Simulation summary

PBEsol on HSE06 geometries predicts that interstitial O next to interstitial O in α-quartz SiO2 [P3221] (charge 0, spin 1, about C1 symmetry, nucleus: Si with 4 O at 1.60 to 1.62 Å, 2.82 Å from the atom with the most spin) (remark: the isotropic part lacks core polarization) has a ²⁹Si isotropic hyperfine coupling constant of -0.58 MHz and an axial component b of the ²⁹Si hyperfine tensor (A∥ = a + 2b) of -0.49 MHz. r²SCAN+rVV10 gives the reaction Si-CH3 + HBr → Si-Br + CH4 of one molecule with one Si-CH3 bond in hydrogenated amorphous silicon carbonitride (SiCN:H) with 39% H (modelled as Si36N22C28H54) (at one 1.88 Å bond picked for a low transition state, with the attacked Si bonded to 1 N and 3 C, and the leaving C to 3 H and 1 Si at angles of 106°, 112° and 116° to the bond, with the molecule beside it, before it reacts) (remark: the glass is a bond-switching model) a net atomic charge on the attacked Si (Bader) of 2.83 e, a Bader charge on the leaving C atom of -0.77 e, a Bader charge q of the Br from the incoming molecule of -0.14 e and an AIM charge on the hydrogen atom being transferred of 0.16 e. r²SCAN+rVV10 predicts that Ce-alloyed polar Pca2₁ Hf0.5Zr0.5O2 with Ce on 18.8% of cation sites (stress-free, one quasi-random Hf13Zr13Ce6O64 cell) has a lattice parameter a of 5.302 angstrom, a b of 5.128 angstrom and a lattice parameter c of 5.149 angstrom. optB88-vdW//rev-vdW-DF2 gives N2H4 on the (110) surface of molybdenum (remark: the same calculation in rev-vdW-DF2 missed its lab check on binding energies) a G_ads (harmonic), 10 Pa, 200 °C of -0.42 eV, a G_ads (harmonic), 10 Pa, 300 °C of -0.17 eV and a G_ads (harmonic), 10 Pa, 400 °C of 0.09 eV. r²SCAN predicts that the Mg_Si substitutional defect at the (110) twin boundary of MnP-type NiSi (1.47 solute atoms per nm²) has a nearest-neighbor Mg-Ni distance (shortest) of 2.45 angstrom, a nearest-neighbor Mg-Si distance (shortest) of 2.55 angstrom, a Bader partial charge on the Mg solute of 1.60 e and an additional expansion perpendicular to the boundary plane vs. the clean boundary of 0.02 angstrom. TASK on r²SCAN geometries gives GaN (hexagonal, P63mc) with 2.78% O occupancy on the N site (1.2×10²¹ cm⁻³) (periodic array of neutral dopants, at the undoped r2SCAN lattice, no spin-orbit coupling) (remark: not checked against measurements) an ε_F − ε_c of 1.287 eV. RPBE//r²SCAN+rVV10 predicts that the reaction Hf-N-H* + SiH2Cl2 → Hf-N-SiH2Cl* + HCl (next cycle's ligand exchange; following N-H* + HfCl4 → N-HfCl3* + HCl and then N-HfCl3* + NH3 → N-HfCl2(NH2)* + HCl and then N-HfCl2(NH2)* + NH3 → N-HfCl(NH2)2* + HCl and then N-HfCl(NH2)2* + NH3 → N-Hf(NH2)3* + HCl; the grafted Hf is bonded to one N and two NH2 of the surface) on β-Si3N4 (0001) surface with NH2 and NH densities of 6.0 and 6.0 nm⁻², respectively (1.50 nm² cell) (remark: r2SCAN+rVV10 missed its lab check on barriers; a barrierless path may exist; other bonds change too; the saddle covers only part of the step) has a forward reaction barrier from the adsorbed state of 0.98 eV, an E_TS relative to separated reactants of 0.14 eV, a reverse barrier from the adsorbed products of 0.30 eV and an E_a,overall incl. desorption (largest energy increase from any state to a later one) of 1.04 eV. r²SCAN on r²SCAN+rVV10 geometries gives an N atom (in C4H13N2Si; bonded to 2 C and Si; accepting an H bond from O; one of 2 alike) of the adsorbed product of the step O-H* + SiH(NMe2)3 → O-SiH(NMe2)2* + HNMe2 on hydroxylated α-Al2O3(0001), with 15.3 bridging OH per nm² (coverage 0.73 per nm²) (remark: the product may have lower forms) an atoms-in-molecules (AIM) charge on N in the ground state of -1.52 e, a Q_Bader of N (final state, incl. core-hole charge) of -1.33 e and an adsorbate Bader electron gain in the core-hole state (overstates charge transfer) of 0.14. LAK on r²SCAN geometries predicts that the metal atom (of those within 4 Å) whose 1s level changes most at interstitial H (charge +1) in amorphous In-Ga-Zn oxide (In:Ga:Zn = 2:2:1) (remark: such values missed their lab check, which had only other elements; a learned potential made the glass; some sites include a lasting rearrangement of the glass) has an unsigned ¹¹⁵In QCC (C_Q), avg. of 11 In sites of 240 MHz, an unsigned quadrupolar coupling C_Q of the ¹¹⁵In nucleus, lowest value among 11 sites where the species is In of 110 MHz, a max abs(C_Q) for ¹¹⁵In over 11 sites where that atom is In of 370 MHz, a site-to-site variation in the absolute ¹¹⁵In quadrupole coupling constant C_Q (1σ, 11 indium sites) of 94 MHz, an absolute value of C_Q(¹¹⁵In), averaged over the 7 sites with 5-fold oxygen coordination of 246 MHz and an absolute value of C_Q(¹¹⁵In), averaged over the 4 sites with 6-fold oxygen coordination of 230 MHz. r²SCAN+rVV10 gives the reaction Hf-O + H2 → Hf-H + H-O of one molecule with one Hf-O bond in vitreous HfO2 (at one 2.2 Å bond picked as typical, with the attacked Hf bonded to 8 O, and the leaving O to 3 Hf at angles of 103° and 144° to the bond, in the product) (remark: a learned potential made the glass; other bonds change too; the attacked bond doesn't fully break) a leaving-group distance d(Hf–O_lg) at the attacked Hf of 2.43 angstrom, a r(Hf_attacked–H_mol) for the molecule's attacking atom of 1.94 angstrom, a distance between the attacking H of the molecule and the transferred H of 3.22 angstrom and a distance between the leaving O and the transferred H of 0.97 angstrom. r²SCAN-D4//ωB97X-D3(BJ) gives the gas-phase DI channel e⁻ + CHClBr → 2e⁻ + CHCl⁺ + Br (remark: not checked against measurements) a thermochemical threshold at 0 K of 12.23 eV. DD-RSH-CAM gives Pb incorporated on the Si sublattice (Pb_Si) in tetragonal GeSi3 [P-4m2] (an ordered alloy, on the 2g site with 2 Si + 2 Ge neighbours at a mean 2.38 Å) a Pb–Si nearest-neighbour bond length for charge 0 of 2.58 angstrom and a displacement of Pb from the lattice site in charge state 0 of 0.02 angstrom. r²SCAN + Boltzmann transport with electron-phonon scattering gives cubic In3La [Pm-3m] (remark: this method missed its lab check) a phonon-limited electrical resistivity at 295 K of 18.1 μΩ·cm and a λ_mfp at 295 K, from ρλ/ρ_e-ph of 6.81 nm. transition-state theory on optB88-vdW//r²SCAN+rVV10 (no better than guessing on published processes) gives the initial uptake of HfCl4 with no inhibitor on Cu2O(100) model of Cu native oxide with 5.6 bridging OH nm⁻² compared with amorphous SiO2 with 4.1 OH nm⁻² (precursor at 10 Pa) (remark: r2SCAN+rVV10 missed its lab check on sticking probabilities; first steps on ideal surfaces, not a film's selectivity; one patch of a glass that a learned potential made; the slab has a lower form; this approach missed its lab check on selectivity) a log10(rate on oxidised Cu / rate on SiO2) at 150 °C of 0.0, a log10(rate on oxidised Cu / rate on SiO2) at 250 °C of 0.0 and a log10(rate on oxidised Cu / rate on SiO2) at 350 °C of 0.0. transition-state theory on optB88-vdW//r²SCAN+rVV10 (no better than guessing on published processes) gives the initial uptake of bis(diethylamino)silane with no inhibitor on Cu(111) (clean) vs. a-SiO2 (4.1 OH nm⁻²) (precursor at 10 Pa) (remark: r2SCAN+rVV10 missed its lab check on sticking probabilities; first steps on ideal surfaces, not a film's selectivity; one patch of a glass that a learned potential made; the reference surface relaxed to a lower form; the slab has a lower form; this approach missed its lab check on selectivity; uptake on Cu(111) may be too high) a base-10 logarithm of the uptake rate on Cu(111) relative to SiO2 at 150 °C of 0.0, a base-10 logarithm of the uptake rate on Cu(111) relative to SiO2 at 250 °C of 0.0 and a base-10 logarithm of the uptake rate on Cu(111) relative to SiO2 at 350 °C of 0.3. ωB97M-V//ωB97X-D3(BJ) predicts that the reaction CrOBr(g) + e⁻ → CrBr⁺(g) + O⁻(g) + e⁻ (remark: not checked against measurements; unsure, as CCSD(T) disagrees) has a thermochemical threshold at 0 K of 11.27 eV. CCSD(T)//ωB97X-D3(BJ) predicts that gas-phase negative ion formation via e⁻ + TiClBr2 → TiClBr⁻ + Br (remark: not checked against measurements; a ground state's spin is unsure) has a thermochemical threshold at 0 K of 2.62 eV. ωB97M-V//ωB97X-D3(BJ) predicts that the gas-phase dissociative electron attachment e⁻ + InMe(NMe3) → InMe⁻ + NMe3 (remark: not checked against measurements) has a thermochemical threshold at 0 K of 0.36 eV. harmonic transition-state theory on rev-vdW-DF2 gives the reaction SiF2CH3* → CH3* + SiF2* on Co/Si-terminated CoSi(100) (remark: this method missed its lab check on barriers) a lg(k_fwd/s⁻¹) at 200 °C of 4.7, a lg(k_fwd/s⁻¹) at 300 °C of 6.0, a lg(k_fwd/s⁻¹) at 400 °C of 7.0 and a log10 of the backward rate constant in site⁻¹ s⁻¹ at 300 °C and unit coverages of 8.4. r²SCAN+rVV10 predicts that Pca2₁ HfO2 with 6.25% Co on cation sites, compensated by vacancies on 3.12% of O sites (stress-free, one quasi-random Hf30Co2O62 cell, uniform polarization reversal with the polar and spacer layers swapping roles) (remark: not checked against measurements) has a ΔE_sw (switching barrier) of 73.1 meV per formula unit, a reaction energy of polarization switching, E_final − E_initial, without dopant rearrangement of 41.4 meV per formula unit and a spontaneous polarisation along c, taken as half the switched charge of 48.5 μC cm⁻². r²SCAN+rVV10//rev-vdW-DF2 predicts that CH3C(O)NCH* → CH3C(O)NC* + H* on Ru(0001) (remark: the same calculation in rev-vdW-DF2 missed its lab check) has an energy barrier for the surface reaction from the adsorbed initial state of 0.56 eV. ωB97X-D3(BJ) gives gaseous HfCl3(NC4H8)⁻ (doublet, anion of: trichloro(pyrrolidino)hafnium) a zero-point vibrational energy (ZPVE) of 3.309 eV. CCSD(T)//ωB97X-D3(BJ) predicts that the dissociation of an isolated ZrI3 molecule into ZrI2 and I⁻ upon capture of a free electron (remark: not checked against measurements) has a thermochemical threshold at 0 K of 0.77 eV. HSE06 on r²SCAN geometries gives an In atom (bonded to 7 O; to 6 O without the defect; 2.81 Å from the defect) at interstitial H (charge -1; as a hydroxyl; nearest metals Zn at 2.4 Å, Zn at 2.5 Å, In at 2.6 Å, In at 2.6 Å and In at 2.8 Å) in In-Zn-O in the amorphous phase (In:Zn at. ratio 1:2) (remark: such values missed their lab check, which had only other elements; a learned potential made the glass; it may ionize in a larger cell; metals trap two of the electrons, and in HSE06 such forms are almost never as stable as charge +1; includes a lasting rearrangement of the glass) a ¹¹⁵In C_Q of 172 MHz.